a collision-limit estimate on CCSD(T)//PBE0-D3(BJ) predicts that the gas-phase reaction GaEt3(PMe3) → GaEt3 + PMe3 (remark: not checked against measurements) has a maximum possible log10 k∞ at 200 °C, k∞ in s⁻¹ of 10.0, a maximum possible log10 k∞ at 300 °C, k∞ in s⁻¹ of 11.5 and a maximum possible log10 k∞ at 400 °C, k∞ in s⁻¹ of 12.6.
rev-vdW-DF2//r2SCAN+rVV10 predicts that H₂S adsorbate on the (0001) surface of α-quartz SiO₂ with a geminal silanol coverage of 9.7 per nm² (coverage 0.70 per nm², intact) (remark: the same calculation in r2SCAN+rVV10 missed its lab check) has an adsorption energy (negative if bound) of -0.21 eV.
r2SCAN+rVV10 predicts that an inhibitor layer of methanethiol (bound by MeSH → CH3S* + ½ H2) on bare TiN(100) (1.78 nm² cell) (remark: this method missed its lab check on layers' densities and losses; its electronic state is in doubt) has a ΔE per molecule added, θ = 0 → 0.6 nm⁻² of -1.33 eV, a ΔE per molecule added, θ = 0.6 → 1.1 nm⁻² of -1.33 eV, a ΔE per molecule added, θ = 1.1 → 2.2 nm⁻² of -1.28 eV, a ΔE per molecule added, θ = 2.2 → 2.8 nm⁻² of -1.31 eV, a ΔE per molecule added, θ = 2.8 → 3.4 nm⁻² of -1.32 eV and a ΔE per molecule added, θ = 3.4 → 3.9 nm⁻² of -1.27 eV.
r2SCAN-D4/SMD//B3LYP-D4 predicts that Si–Br bond cleavage by F⁻ in Si(SiH₃)₃–Br (a cluster model of halogen-etched silicon) in aqueous solution (3 further explicit waters, etchant at 1 mol/L, associative path) (remark: this method missed its lab check; the change with temperature is unreliable; rough, as its top isn't a saddle) has a log10(k_Eyring/s⁻¹) per bond at 80 °C with 1 mol/L etchant of 3.7.